Calculations on tetragonal InTiY$_2$N (No. 123) with PBEsol+DMFT yield a largest screened d-shell local moment in the paramagnetic phase of 0.798 Bohr magnetons and a maximum short-time (τ = 0) d-shell moment of 1.659 Bohr magnetons.

Calculations on tetragonal Mn$_3$Ge (No. 139) with PBEsol+DMFT yield a largest screened d-shell local moment in the paramagnetic phase of 2.088 Bohr magnetons and a maximum short-time (τ = 0) d-shell moment of 2.682 Bohr magnetons.

With PBEsol+DMFT, we obtain for tetragonal Ni$_2$PdFe$_2$Mn (No. 123) a largest screened d-shell local moment in the paramagnetic phase of 3.474 Bohr magnetons and a maximum short-time (τ = 0) d-shell moment of 3.640 Bohr magnetons.

With PBEsol+DMFT, we obtain for a neutral native lead interstitial in orthorhombic VPbO$_3$Cl (No. 62) (supercell of 48 atoms) (remark: doubtful: the result may have an error that comes from the set-up or the analysis) a largest screened d-shell local moment in the paramagnetic phase of 0.967 Bohr magnetons and a maximum short-time (τ = 0) d-shell moment of 1.661 Bohr magnetons.

Calculations on inverse spinel Al$_2$NiO$_4$ (No. 74) with PBEsol+DMFT yield a largest screened d-shell local moment in the paramagnetic phase of 1.861 Bohr magnetons and a maximum short-time (τ = 0) d-shell moment of 1.896 Bohr magnetons.

Calculations on a neutral vacant hydrogen site (next to 1 P) in monoclinic K$_2$H$_6$CoP$_2$O$_8$ (No. 12) (supercell of 38 atoms) with PBEsol+DMFT yield a largest screened d-shell local moment in the paramagnetic phase of 2.864 Bohr magnetons and a maximum short-time (τ = 0) d-shell moment of 2.888 Bohr magnetons.

With PBEsol+DMFT, we obtain for the (010) surface of CsVSSe2 (P-1) (13.1 Å film) a largest screened d-shell local moment in the paramagnetic phase of 1.331 Bohr magnetons and a maximum short-time (τ = 0) d-shell moment of 2.118 Bohr magnetons.

With PBEsol+DMFT, we obtain for a neutral native sulfur interstitial in rhombohedral Cr$_3$Cu$_2$SbS$_8$ (No. 166) (supercell of 28 atoms) a largest screened d-shell local moment in the paramagnetic phase of 3.029 Bohr magnetons and a maximum short-time (τ = 0) d-shell moment of 3.271 Bohr magnetons.

With PBEsol+DMFT, we obtain for Co4NiSi5 (P4/m) a largest screened d-shell local moment in the paramagnetic phase of 0.212 Bohr magnetons and a maximum short-time (τ = 0) d-shell moment of 1.307 Bohr magnetons.

Calculations on the (001) surface of Ti2V2C3 (C2/m) (4.9 Å film) with PBEsol+DMFT yield a largest screened d-shell local moment in the paramagnetic phase of 0.311 Bohr magnetons, a maximum short-time (τ = 0) d-shell moment of 1.798 Bohr magnetons and a quasiparticle mass renormalisation of 1.211.

With PBEsol+DMFT, we obtain for Co substituting for As (3-fold site) in As2Se3 (C2/m) (1 in 12) a largest screened d-shell local moment in the paramagnetic phase of 0.212 Bohr magnetons and a maximum short-time (τ = 0) d-shell moment of 1.314 Bohr magnetons.

Calculations on the (001) surface of FeCoNi (Pnma) (3.7 Å film) with PBEsol+DMFT yield a largest screened d-shell local moment in the paramagnetic phase of 2.766 Bohr magnetons and a maximum short-time (τ = 0) d-shell moment of 2.900 Bohr magnetons.

With PBEsol+DMFT, we obtain for a vanadium substitutional on sulfur in rhombohedral GaS (No. 166) (25% V doping) a largest screened d-shell local moment in the paramagnetic phase of 1.256 Bohr magnetons and a maximum short-time (τ = 0) d-shell moment of 2.284 Bohr magnetons.

With PBEsol+DMFT, we obtain for a neutral vacant silver site in rhombohedral MnPbAg$_2$Cl$_6$ (No. 148) (supercell of 30 atoms) a largest screened d-shell local moment in the paramagnetic phase of 4.857 Bohr magnetons and a maximum short-time (τ = 0) d-shell moment of 4.871 Bohr magnetons.

With PBEsol+DMFT, we obtain for the (110) surface of TiCrMnAl (F-43m) (6.3 Å film) a largest screened d-shell local moment in the paramagnetic phase of 3.435 Bohr magnetons and a maximum short-time (τ = 0) d-shell moment of 3.705 Bohr magnetons.

Calculations on the (110) surface of cubic GaRh$_2$Mn (No. 225) (8.4 Å thick film) with PBEsol+DMFT yield a largest screened d-shell local moment in the paramagnetic phase of 4.090 Bohr magnetons and a maximum short-time (τ = 0) d-shell moment of 4.174 Bohr magnetons.